First-principles data

r2SCAN meta-GGA run on Ca6IrHg3 (space group Immm, No. 71) finished: net moment = 0.0 μB per atom
r2SCAN meta-GGA run on PbNi3S2 (space group R-3m, No. 166) finished: net moment = 0.0 μB per atom
r2SCAN meta-GGA run on HfNbGe (space group I4/mmm, No. 139) finished: net moment = 0.0 μB per atom
DFT (PBE) run on UReB3 (space group P63/mmc) finished: net moment = 0.0 μB per atom
r2SCAN meta-GGA run on CsTmO2 (space group R-3m, No. 166) (remark: 4f moments left out) finished: net moment = 0.0 μB per atom
r2SCAN+U run on AgVF6 (space group P312, No. 149) finished: net moment = 0.0 μB per atom
r2SCAN meta-GGA run on elpasolite Cs2NaFeCl6 finished: net moment = 0.0 μB per atom
HSE06 hybrid DFT run on Ag2MnO2 (space group C2/m, No. 12) finished: net moment = 0.0 μB per atom
r2SCAN meta-GGA run on LaMg2RuO6 (space group P21, No. 4) finished: net moment = 0.0 μB per atom
r2SCAN meta-GGA run on NaCo2Mn3O8 (space group C2/m, No. 12) finished: net moment = 0.3 μB per atom
r2SCAN meta-GGA run on Pb2WO5 (space group C2/m, No. 12) finished: net moment = 0.0 μB per atom
r2SCAN+rVV10 run on K2Na2PdH4 (space group Cmcm) finished: net moment = 0.0 μB per atom